First-principles data

r²SCAN-L predicts that a substitutional Fe impurity at the W site in VWGeSi3 [Amm2] (1/6 substitution) (remark: doubtful: it includes the strain energy of another functional's geometry) has a substitution energy of 0.73 eV.
r2SCAN gives Rb2Na2Pb4Sb3As [Cm] a compression modulus of 22 GPa.